DFT results

Calculations on Sn substituting for Al at the Σ3 (111)[1-10] symmetric tilt grain boundary in CsCl-type NiAl (one solute atom per 0.57 nm²) with DFT-r2SCAN (remark: not checked against measurements; the fracture surfaces are metastable) yield a change in Griffith work of interfacial separation per solute atom (Rice-Wang, negative if embrittling), solute at the energetically preferred site on either fracture surface of -1.28 eV, a change in work of separation per unit area (solute at its most stable site on either fracture surface) of -0.36 J m-2 and a segregation energy at the free surface for the solute in its preferred site on either fracture surface, zero at a substitutional site in bulk NiAl (negative = segregates) of -2.18 eV.
With DFT-PBEsol, we obtain for the Cu-for-W substitution at the coincidence interface of Si-terminated 3C-SiC(111) on tetragonal WSi$_{2}$(110) (one solute atom per 0.71 nm², matched at 4:9 surface cells, rotated by 0.2°, SiC strained by -1.7% and -2.5%) (remark: the same calculation in r2SCAN missed its lab check; an idealized interface, with no sites tried inside the SiC) a Rice-Wang strengthening energy per solute atom (positive = strengthening, negative = embrittling), solute remaining on the WSi$_{2}$ surface of -1.27 eV.
Calculations on Cl substituting for Ni at the coincidence interface of Si-terminated NiSi2(111) with Ta-terminated WC-type TaN(0001) (one solute atom per 0.88 nm², matched at 7:12 surface cells, rotated by 10.9°, TaN strained by -1% and -1%) with RPBE (remark: the same calculation in r2SCAN missed its lab check; an idealized interface, with no sites tried inside the TaN; the conductor would break within itself first) yield a Rice-Wang strengthening energy per solute atom (positive = strengthening, negative = embrittling), solute remaining on the NiSi$_{2}$ surface of -2.58 eV.
Calculations on beryllium at the coincidence-lattice interface of copper (111) with the nitrogen-terminated (111) face of TiN (one solute atom per 0.66 nm², matched at 4:3 surface cells, rotated by 30°, TiN strained by -2.4% and -2.4%) with RPBE (remark: the same calculation in r2SCAN missed its lab check; an idealized interface, with no sites tried inside the TiN) yield a Rice-Wang strengthening energy per solute atom (positive = strengthening, negative = embrittling), solute remaining on the TiN surface of -1.11 eV.